Computed values

Na2TlPO4 (I-42m, tetragonal) was studied in r2SCAN meta-GGA, where its calculated band gap equals 4.0 eV.
Within DFT (PBEsol), intermetallic Hf5Mn4Fe (P4/mmm, tetragonal) is found to have a density of electronic states g(E) within roughly 0.2 eV on either side of the Fermi level of 1.045 states/eV per atom, a spin polarization around the Fermi energy of -60.62 %, a G_VRH of 72.41 GPa, a modulus of elasticity (Hill average) of 190.3 GPa, an elastic stiffness coefficient c11 of 306.1 GPa and an elastic stiffness coefficient c12 of 105.2 GPa.
Within r2SCAN meta-GGA, the (10-10) facet of intermetallic Cu2Al (P-3m1, trigonal) (film 7.1 angstroms in thickness) (remark: doubtful: the cells may differ in a second way, such as a distortion that only some of them made, so their differences needn't come from the stated change) is found to have an electron work function of 4.5 eV.
A neutral H interstitial in Ga2SSe2 (Cm) (30-atom cell, from the pure elements) was studied in r2SCAN meta-GGA, where its E_form equals 1.4 eV.
As on the S site in NaIrS2 (sodium iridium sulfide) (R-3m, rhombohedral) (substitution level 1/26) was studied in r2SCAN+rVV10, where its total magnetization of the cell equals 0.994 Bohr magnetons and its max. atomic spin moment m_s equals 0.142 Bohr magnetons.
The (311) facet of L12 MnPt3 (Pm-3m, cubic) (film 7.0 angstroms in thickness) was studied in r2SCAN meta-GGA (remark: doubtful: it includes the strain energy of another functional's geometry), where its surface energy σ equals 2.2 J/m².
A neutral Al monovacancy (next to 8 Ag and 4 Al) in intermetallic Ag5Al3 (Cm, monoclinic) (32-atom supercell, Ag-rich conditions) was studied in SG4 (remark: doubtful: it includes the strain energy of another functional's geometry), where its E_form equals 0.9 eV.
Within r2SCAN+D3(BJ), intermetallic Ca3YAl8 (P3m1, trigonal) is found to have a density of electronic states g(E) within roughly 0.4 eV on either side of the Fermi level of 0.484 states/eV per atom.